First-principles data

Cs2TeSe4 (space group Cmcm)
functional: G0W0 with spin-orbit coupling
theoretical band-gap energy: 1.98 eV